First-principles data

## Cu2MnSn (#225), two-up, two-down spin sequence
DFT-HSE06 results
remark: doubtful
energy difference ΔE with respect to the FM-initialised solution: 110.5 meV per Mn atom

## LaMnGe (Pmmn), spins up-up-down-down
DFT (LDA) results
remark: doubtful: it includes the strain energy of another functional's geometry
energy difference ΔE with respect to the FM-initialised solution: -6.958 meV per Mn atom

## CMn2 (C2/m), spins 90° spiral
DFT-r2SCAN results
remark: doubtful
energy difference ΔE with respect to the FM-initialised solution: 70.54 meV per Mn atom

## MnSb4Se7 (#12), ↑↑↓ spin order
DFT-HSE06 results
remark: doubtful
energy difference ΔE with respect to the FM-initialised solution: -1.901 meV per Mn atom

## MnPd5Bi (P4/mmm), spins 120° spiral
DFT-PBEsol results
remark: doubtful
energy difference ΔE with respect to the FM-initialised solution: 51.08 meV per Mn atom

## MnPd5As (#123), spin spiral, turn angle 120°
rev-vdW-DF2 results
remark: doubtful
energy difference ΔE with respect to the FM-initialised solution: 81.25 meV per Mn atom

## ScMnAsO (#129), AFM ↑↓↑↓
SCAN+rVV10 results
remark: doubtful: it includes the strain energy of another functional's geometry
energy difference ΔE with respect to the FM-initialised solution: -387.4 meV per Mn atom

## Mn4Ir3PtSn4 (P-43m), spins up-up-down-down
DFT-PBEsol results
remark: doubtful
energy difference ΔE with respect to the FM-initialised solution: -84.04 meV per Mn atom